At the r²SCAN ΔSCF level, an Al atom (bonded to 4 O at 1.76 to 2.04 Å and 1 N at 1.85 Å; bonded to the added N; 2.6 Å into the amorphous Al2O3 from the electrode's outer plane) at N on O's site (1.0 Å outside the electrode's outer plane) in a stack of amorphous Al₂O₃ film with Mo(110) top and bottom electrodes and 6.2 × 10¹⁴ cm⁻² of extra oxygen (remark: atoms' shifts narrowly missed their lab check; one small model of the interface; the stack has a lower, rebuilt form; includes a wider rearrangement of the stack; atoms move off their sites; the shift's zero is unsure by a few tenths of an eV; the frozen core made Al's shifts 12% off in test molecules) shows an Al 2p CLS vs. the mean BE 3–5.5 Å from the metal in defect-free a-Al₂O₃ of -1.20 eV.

According to rev-vdW-DF2//r²SCAN+rVV10, the reaction 2 N(surface) + 3/2 O2(g) → 3 O(surface) + N2(g) on initially bare GaN(10-10), after replacing 2 N by 3 O at 3.0 places per nm² (0.99 nm² supercell) (remark: not checked against measurements) has an average reaction energy from zero to this coverage of -8.44 eV.

At the ωB97M-V//r²SCAN+rVV10 level, the reaction Ca* + 2 F* + Zn(C2H5)2(g) → Ca vacancy + CaF(C2H5)(g) + ZnF(C2H5)(g) at a top Ca atom (originally bonded to 7 F) on CaF₂(111) surface (1.52 nm² supercell) (remark: r2SCAN+rVV10 missed its lab check on which materials etch) shows a total reaction energy per atom removed of 8.26 eV.

At the CCSD(T)//ωB97X-D3(BJ) level, the gas-phase dissociative electron attachment e⁻ + Y(NMe2)2(OH) → Y(NMe2)(OH)⁻ + NMe2 (remark: not checked against measurements) shows a thermochemical threshold Eth(0 K) of 2.64 eV.

At the r²SCAN level, an O atom (bonded to 3 In; to 4 In without the defect; 2.39 Å from the defect) at an O vacancy (charge +2; the missing O was bonded to 4 In; nearest metals In at 2.1 Å, In at 2.1 Å, In at 2.6 Å, In at 3.0 Å and In at 3.5 Å) in amorphous In₂O₃ (a-In₂O₃) (remark: not checked against measurements; a learned potential made the glass; without the cell's charged background, about 0.2 eV higher per unit of positive charge; with the core hole its sign may differ) shows an O 1s binding energy shift without final-state effects, relative to the O average in the defect-free film of 0.20 eV and a defect-induced initial-state shift in the O 1s binding energy of the same atom of 0.12 eV.

At the r²SCAN level, Co_B in zincblende boron nitride (total magnetization (μB): 2 for q = 0, 3 for q = -1) (remark: such values missed their lab check) shows a full width at half maximum of the emission band at 0 K for electron capture at charge 0 of 0.56 eV and an emission FWHM at 0 K for hole capture in charge state -1 of 0.52 eV.

According to ωB97M-V/SMD//B3LYP-D4 with no outer waters, the aqueous equilibrium [Cr(C2H4NO2)(H2O)4]²⁺ + C2H4NO2⁻ ⇌ [Cr(C2H4NO2)2(H2O)2]⁺ + 2 H2O (ligand, in any protonation state: glycinate) (remark: this method missed its lab check; the method's mean absolute error on like measurements is 9.3 log units) has a log stability constant (log₁₀ K) at 25 °C of 19.3 and a standard Gibbs free energy of reaction at 25 °C of -110.0 kJ/mol.

At the PBEsol ΔSCF on r²SCAN+rVV10 geometries level, a Hf atom (in C8H23HfN4; bonded to 4 N, and to C of the surface) of reacted Hf(NMe2)4 (split into C8H23HfN4 (on C) and H (on C)) on clean diamond C(100)(2×1), symmetric-dimer reconstruction (θ = 0.99 nm⁻²) (remark: its lab check passed, but had no case like this; its calibration, in a metal, may not carry over; other products may be lower; less sure for a transition metal in a compound) shows a Hf 4f7/2 BE (vs. E_vac of the adsorbate-free surface, one-point calibration to experiment) of 20.36 eV.

According to rev-vdW-DF2, the reaction N2H4* → 2 NH2* on Ru(10-15) precovered with 1.2 dmbd per nm² (1.69 nm² cell, dmbd: 2,3-dimethylbutadiene) (remark: this method missed its lab check on clean surfaces' barriers) has an activation energy from the adsorbed reactant of 0.44 eV and an Ea,rev (from separately adsorbed products) of 2.99 eV.

According to binary-encounter-Bethe (BEB) theory on G0W0 levels//ωB97X-D3(BJ), gaseous Ga(SH) (name: (sulfanyl)gallium) (remark: not checked against measurements) has a 10 eV total electron ionisation (EI) cross-section of 0.335 Å², a 12 eV total electron ionisation (EI) cross-section of 1.18 Å², a 15 eV total electron ionisation (EI) cross-section of 2.54 Å², a 20 eV total electron ionisation (EI) cross-section of 4.51 Å², a 30 eV total electron ionisation (EI) cross-section of 6.71 Å² and a 50 eV total electron ionisation (EI) cross-section of 8.07 Å².

At the HSE06 on r²SCAN geometries level, a Zn atom (neighbours O at 1.92, 1.98, 2.02 and 2.06 Å; nearest metal Zn at 2.70 Å; 7.05 Å from the defect) at an O vacancy holding one H (charge 0; as H on metal; the missing O was bonded to 2 Ga and 1 Zn; nearest metals Ga at 1.9 Å, Ga at 2.1 Å, Zn at 2.5 Å, Zn at 2.8 Å and Zn at 2.8 Å) in amorphous gallium zinc oxide with an atomic Ga:Zn ratio of 1:5 (remark: not checked against measurements; a learned potential made the glass; it may ionize in a larger cell; the isotropic part lacks core polarization; this form is never the stable one in HSE06) shows an A_iso(⁶⁷Zn) of 8.3 MHz, a ⁶⁷Zn hyperfine principal value (smallest in magnitude) of 8.1 MHz, a zinc-67 principal hyperfine parameter A of intermediate magnitude of 8.2 MHz and a zinc-67 principal hyperfine parameter A of largest magnitude of 8.5 MHz.

At the GGA-PBEsol level, the (5 1̄ 1) surface plane of nickel (Ni) (#225) (stepped surface with (100) terraces, unreconstructed) (remark: not checked against measurements) shows a work function of 4.88 eV.

At the r²SCAN+rVV10 level, a top La atom (originally bonded to 8 Cl) carrying 1 dmae (the surface has 1 Cl fewer; dmae = 2-dimethylaminoethoxide) on LaCl₃(101̄0) surface (1.96 nm² supercell) shows a Bader charge of the La atom of 2.17 e, a total Bader charge of the ligands of -0.61 e, a La atom outward displacement of 0.22 angstrom, a minimum La-surface bond length of 2.91 angstrom and a remaining surface coordination of the La atom, ligands excluded of 7.

At the r²SCAN level, an ordered alloy with Nb on 1 of 16 Mo sites in Mo (Im-3m) (neutral Mo15Nb cell of symmetry Pm-3m, in tension along [100], other stresses relaxed) shows a bond length d of the most stretched Mo–Mo pair at a tensile strain of 0% of 3.176 angstrom, a bond length d of the most stretched Mo–Mo pair at a tensile strain of 1% of 3.209 angstrom, a bond length d of the most stretched Mo–Mo pair at a tensile strain of 2.5% of 3.259 angstrom, a bond length d of the most stretched Mo–Mo pair at a tensile strain of 5% of 3.344 angstrom, a bond length d of the most stretched Mo–Mo pair at a tensile strain of 7.5% of 3.430 angstrom and a bond length d of the most stretched Mo–Mo pair at a tensile strain of 10% of 3.517 angstrom.

According to rev-vdW-DF2, Al(N(CH₃)₂)(C₂H₅) adsorbed on Al-terminated D0₂₃-ZrAl₃(110) has a total net Bader charge summed over the adsorbate atoms of -0.47 e, a work function change upon adsorption at one adsorbate per 1.47 nm² of -0.31 eV and a maximum harmonic vibrational wavenumber of the adsorbate of 2977 cm^-1.

At the HSE06 (partly with r²SCAN force constants) + T-matrix and Boltzmann transport level, W_In in indium gallium zinc oxide (ZnInGaO₄) (#160) (ordered approximant, q = +2 defect with 1 unpaired e⁻, 1E20 defects/cc, free-carrier scattering not included) (remark: the same calculation in r2SCAN missed its lab check on dopants that give free carriers; the defect's scattering is probably a little low; leaves out scattering by the defect's spin or reorientation; the change in the bonds probably reaches beyond the atoms calculated; the real, disordered material conducts heat much less well) shows a phonon thermal conductivity normal to the c-axis at 300 K of 21.3 W/(m·K) and a c-axis lattice thermal conductivity κL at 300 K of 14.9 W/(m·K).

According to HSE, Ge_3≡Ge• with added OH near the interface of SiO₂ on Ge(001) (located in Ge, interface 2 at a distance of 1.0 Å) (remark: one site in one model; its depth differs with its charge) has a total spin magnetic moment (q = 0) of 0.00 μ_B.

According to r²SCAN on HSE06 geometries, Bi_Ge–V_Ge in diamond-cubic germanium (#227) (at the measured lattice, charge 0, spin 1/2, about Cs symmetry, nucleus: Ge with 3 Ge at 2.44 to 2.45 Å and 1 Bi at 2.76 Å, 4.58 Å from the atom with the most spin, mean of 2 alike) (remark: probably depends on the cell's size; sensitive to the k-mesh; the isotropic part lacks core polarization) has an isotropic ⁷³Ge hyperfine constant of -6.85 MHz and a uniaxial part (A∥ − A_iso)/2 of the Ge-73 hyperfine tensor of -2.07 MHz.

According to HSEsol, Al_Si–F_O in quartz (silica) (#154) (charge-state-specific ground-state geometry) (remark: not checked against measurements) has a donor level (+/0) above Ev of 0.08 eV, a dε(+1/0)/dP, referenced to the VBM of -3 meV/GPa and a d(EC − ET)/dp, +1/0 level of 108 meV/GPa.

According to LDA on r²SCAN+rVV10 geometries, a ferroelectric Pca2_1 ZrO₂(001) film sandwiched between N-terminated WN(0001) electrodes under short-circuit conditions (sharp-interface monodomain model, 8 cation planes, WN (NiAs prototype) strained to the film's in-plane cell, cubic fluorite reference for P) (remark: the same calculation in r2SCAN+rVV10 missed its lab check; the electrode is strained by up to 6.8%; an electrode reconstructed; includes any change in the interface's bonding) has a change in electron Schottky barrier height on polarization reversal (P away from minus toward the electrode) of -1.96 eV.

At the binary-encounter-Bethe (BEB) theory on G0W0 levels//ωB97X-D3(BJ) level, gaseous TiH2 (name: titanium dihydride) (remark: not checked against measurements) shows a maximum total electron ionization cross section σ_max of 5.83 Å² and a peak position of the electron-impact ionization cross section of 62 eV.

At the HSE06//r²SCAN+rVV10 level, the removal of one surface atom as H2O(g) on (0001) surface of fluorinated α-Al₂O₃, 15.3 bridging fluorine atoms per nm², with a further 2.9 HF per nm² adsorbed (1.37 nm² supercell) (remark: not checked against measurements; a rebuilt layer, which a real surface needn't reach; an upper bound) shows an energy required for removal at the least strongly held site found, any ligands being taken from the surface of 0.92 eV.

At the HSE06 on r²SCAN geometries level, c-Si (Fd-3m) at a substitutional S doping level of 7.7×10²⁰ cm⁻³ (atomic fraction 1.56%) (without spin-orbit coupling, periodic arrangement of neutral dopant atoms, undoped bulk r2SCAN cell dimensions) (remark: not checked against measurements) shows a theoretical band gap Eg of the undoped host of 1.142 eV.

According to rev-vdW-DF2, the reaction CH₃OH* + F* → CH₃O* + HF* on the Ir(100) surface (remark: this method missed its lab check; a lower minimum lies just before the saddle; the top lies below the separated reactants or products) has an E_act vs. separately adsorbed reactants of -0.08 eV.